Computed values

We ran HSE06 on r2SCAN geometries on a Zn atom (bonded to 5 O; 3.47 Å from the defect) at interstitial H (charge -1; as H on metal; nearest metals Zn at 1.6 Å, Zn at 1.7 Å, In at 2.3 Å, Ga at 3.3 Å and Zn at 3.5 Å) in low-density amorphous InGaZnO4 (5.53 g/cm³) (remark: such values missed their lab check; a learned potential made the glass; usually not the lowest form at this charge) and found that its electric quadrupole interaction constant C_Q(⁶⁷Zn) is -28.3 MHz.